{"formula": "wurtzite aluminum nitride", "case": "Ge_Al-V_N pair, charge +1, spin 1/2, about Cs symmetry, nucleus: Al with 3 N at 1.86 to 1.87 Å, 3.14 Å from the atom with the most spin", "xc": "r2SCAN on HSE06 geometries", "aluminum-27 nuclear quadrupole coupling eQV_zz/h [MHz]": 17.2, "integrated spin magnetization in the atom's Voronoi volume [electrons]": 0.116}
{"formula": "α-alumina", "sg": "R-3c", "case": "C_O-C_O pair, charge +1, spin 1/2, about C1 symmetry, nucleus: Al with 5 O at 1.86 to 1.98 Å and 1 C at 2.04 Å, 2.04 Å from the atom with the most spin", "xc": "r2SCAN on HSE06 geometries", "remark": "the sign means little, as η is near 1", "aluminum-27 nuclear quadrupole coupling eQV_zz/h [MHz]": 3.50}